DFT results

With mBEEF, we obtain for Ca4TeSF4 in Cmmm an E_f of -3.27 eV per atom.
Calculations on the (010) surface of Rb2ZnAsH in P21/m (8.4 Å film) with r2SCAN yield a surface energy per unit area of 0.45 J/m^2.
With optB86b-vdW, we obtain for Cu9Al4 in P-43m a D(E) averaged from about 0.4 eV below to about 0.4 eV above EF of 0.184 states/eV per atom.
Calculations on a neutral Mg vacancy defect in Li2MgIrO4 in P2/m (32 atoms/cell) with r2SCAN yield a mean outward displacement of first-shell atoms from the defect site of 0.106 angstrom and a maximum host-atom displacement Δr_max of 0.179 angstrom.